Compound  Symmetry  Method  Calculated min. direct gap [eV]  Calculated fundamental gap including spin–orbit effects [eV]
ZnMoN2  P6_3mc, hexagonal  hybrid DFT (HSE06)  2.10  0.77